We ran HSE06 on BaAuIn<sub>3</sub> (#107) (+2% biaxial strain in the (110) plane) and found that its computed band-gap energy is 0.0 eV. We ran r2SCAN on AlB<sub>2</sub>P<sub>3</sub> (#156) (at 5 GPa) (remark: doubtful: so small a gap may close between the k-points) and found that its computed band-gap energy is 0.1 eV. When SrTlClBr2 (P21/m) is calculated with GW (G₀W₀@r²SCAN), the computed band-gap energy is 5.4 eV. When KLiO (#64) (+0.75% shear strain between [100] and [010]) is calculated with HSE06, the computed band-gap energy is 4.1 eV. We ran HSE06@PBE on SrCAs<sub>2</sub> (#166) and found that its computed band-gap energy is 1.4 eV. When K<sub>2</sub>LiAlH<sub>6</sub> (#225) is calculated with QSGW, the computed band-gap energy is 5.7 eV. We ran DD-r²SCANH on ordered Rb<sub>0.5</sub>K<sub>0.5</sub>H (#160) and found that its computed band-gap energy is 6.0 eV. We ran rev-vdW-DF2 on Ag<sub>2</sub>TlGaSSe<sub>3</sub> (#1) and found that its computed band-gap energy is 0.0 eV. When Na<sub>2</sub>HgSnSe<sub>4</sub> (#82) is calculated with DD-RSH-CAM, the computed band-gap energy is 2.5 eV. We ran HSEsol on Ge<sub>2</sub>Si (#156) and found that its computed band-gap energy is 1.0 eV. When ScVO<sub>3</sub> (#161) is calculated with PBEsol+U, the computed band-gap energy is 1.6 eV. We ran SCAN on Li<sub>5</sub>PSe (#123) and found that its computed band-gap energy is 1.7 eV. When CsAuPbTe2 (Cmme) is calculated with LDA (remark: doubtful: the gap is so narrow that the bands may be crossed or inverted), the computed band-gap energy is 0.0 eV. When MgB<sub>2</sub>C<sub>2</sub> (#58) is calculated with SCAN0, the computed band-gap energy is 3.1 eV. When Zr2N2O (I4/mmm) is calculated with HSE06, the computed band-gap energy is 2.7 eV. We ran HLE16 on zirconium germanate (#65) and found that its computed band-gap energy is 1.8 eV. When CaRuO4 (I41/a) is calculated with HSE06, the computed band-gap energy is 2.0 eV. When ordered Hg<sub>0.5</sub>Zn<sub>0.5</sub>Se (#8) (at 1 GPa) is calculated with evGW@r²SCAN, the computed band-gap energy is 0.9 eV. We ran PBEsol on ordered InP<sub>0.2</sub>As<sub>0.6</sub>Sb<sub>0.2</sub> (#44) and found that its computed band-gap energy is 0.0 eV. When hafnium diselenide (#186) is calculated with HSE06, the computed band-gap energy is 1.2 eV. As measured, HfSe2 (1T) has a band gap of 1.1 eV (indirect). When ordered AlSn<sub>0.5</sub>Ge<sub>0.5</sub>Se<sub>1.5</sub>S<sub>0.5</sub> (#8) is calculated with HSE06, the computed band-gap energy is 0.0 eV. We ran HSE06 on Ga<sub>7</sub>As<sub>4</sub>Sb<sub>3</sub> (#160) (at 4 GPa) and found that its computed band-gap energy is 0.4 eV. When phosphorus (#38) (-1% biaxial strain in the (001) plane) is calculated with rev-vdW-DF2, the computed band-gap energy is 0.4 eV. In the lab, unstrained P (A17, Cmce) shows a band gap of 0.3 eV. We ran HISS on chalcopyrite zinc tin antimonide (-3% uniaxial strain along [110], other dimensions held) and found that its computed band-gap energy is 0.8 eV. In experiments on unstrained ZnSnSb2 (chalcopyrite, I-42d), the band gap is 0.4 eV (298 K).